Calculated properties

Crystal & Space group & Method & Result \\
\hline
La$_{3}$Ni$_{2}$ & R$\bar{3}$c, #167 & DFT-r2SCAN & width of the photon-energy range with hyperbolic dispersion 0.00 eV; average interband ε₂ between 800 and 2500 nm 44 \\
Ba$_{3}$SrAs$_{2}$N & Immm, #71 & r²SCAN+rVV10 & As quadrupolar coupling magnitude 21.7 MHz; highest ν$_{NQR}$(As) 10.9 MHz; principal EFG component V$_{zz}$ at the N site 5.85 ×10²¹ V/m²; η$_{Q}$(N) 0.54; N quadrupolar coupling magnitude 2.89 MHz; highest ν$_{NQR}$(N) 2.56 MHz \\